Computed values

- one added water molecule (whole or as two hydroxyls) in amorphous InGaZnO4, at a site beside a void where it rests at charge 0 as two hydroxyls, with O bonded to Ga at 1.83 Å, Zn at 1.92 Å, and O bonded to Ga at 1.91 Å, In at 2.11 Å: HISS (remark: a learned potential made the glass; not checked against measurements, and a related check on crystals missed; one site in one model; includes a lasting rearrangement of the glass) energy of two hydroxyls relative to the intact molecule -0.83 eV